Calculated properties

Within PBEsol, S diffusion along the Σ5 (001) twist grain boundary in fcc Ir (remark: the same calculation in r2SCAN missed its lab check; may depend on the cell's width) is found to have a change in diffusion activation energy from bulk to boundary (direction of lowest activation energy) of -0.53 eV and a ΔQ + E_seg for the direction of lowest activation energy, with ΔQ = Q_gb − Q_bulk of -2.15 eV. Co diffusion along the Σ13 (431)[-111] symmetric tilt grain boundary in fcc Cu was studied in RPBE (remark: the same calculation in r2SCAN missed its lab check; may depend on the cell's width), where its change in diffusion activation energy from bulk to boundary (direction of lowest activation energy) equals -0.61 eV and its ΔQ + E_seg for the direction of lowest activation energy, with ΔQ = Q_gb − Q_bulk equals -0.60 eV. Within r²SCAN, Pd diffusion along the Σ7 (21-30)[0001] symmetric tilt grain boundary in hcp Ru (remark: this method missed its lab check; may depend on the cell's width) is found to have a change in diffusion activation energy from bulk to boundary (direction of lowest activation energy) of -1.84 eV and a ΔQ + E_seg for the direction of lowest activation energy, with ΔQ = Q_gb − Q_bulk of -2.66 eV. Si diffusion along the Cu(111)/β-Si3N4(0001) coincidence interface (periodic interface cell with 9:1 surface cells, 0° between the lattices, Si3N4 strain -0.3% × -0.3%) was studied in PBEsol (remark: the same calculation in r2SCAN missed its lab check; an idealized interface; may depend on the cell's width), where its change in diffusion activation energy from bulk to boundary (direction of lowest activation energy) equals -0.03 eV and its ΔQ + E_seg for the direction of lowest activation energy, with ΔQ = Q_gb − Q_bulk equals -0.29 eV. Within r²SCAN, in-plane diffusion of Zn in the Σ = 7 (321)[-111] symmetric tilt grain boundary of Rh (fcc) (remark: this method missed its lab check; may depend on the cell's width) is found to have a change in diffusion activation energy from bulk to boundary (direction of lowest activation energy) of -1.65 eV and a ΔQ + E_seg for the direction of lowest activation energy, with ΔQ = Q_gb − Q_bulk of -1.78 eV. Cl diffusion along the coincidence interface of Cu(001) with TiN(001) (matched at 13:9 surface cells, rotated by 33.7°, TiN strained by 1.5% and 1.5%) was studied in PBEsol (remark: the same calculation in r2SCAN missed its lab check; an idealized interface; may depend on the cell's width), where its change in diffusion activation energy from bulk to boundary (direction of lowest activation energy) equals -0.67 eV and its ΔQ + E_seg for the direction of lowest activation energy, with ΔQ = Q_gb − Q_bulk equals -2.36 eV.